Calculated properties

the Te–Al defect in Si (thickness 15 µm, doping 1e14 cm⁻³) was studied in VASP (PBE, full mesh), where its last level's depth under the conduction edge equals 0.288 eV and its log10 of the dark current equals -19.1 A/cm².